{"formula": "Sr₂Ca₂As₂O", "sg": "Cmm2, orthorhombic", "case": "-2% biaxial strain in the (100) plane", "xc": "PBEsol", "electron effective mass [m0]": 0.25}
{"formula": "ordered GaTe₀.₇₅Se₀.₂₅", "sg": "P6̄m2, hexagonal", "xc": "PET-MAD-S 1.6+D3(BJ) (machine-learned potential)", "polycrystalline shear modulus in the Voigt-Reuss-Hill approximation [GPa]": 17.54, "Hill-averaged Young's modulus [GPa]": 43.48, "maximum phonon frequency at Γ (simulation cell) [cm-1]": 297.9, "ΔE vs. P3m1 order [meV per atom]": -1.397, "Poisson's ratio (Voigt–Reuss–Hill average)": 0.239}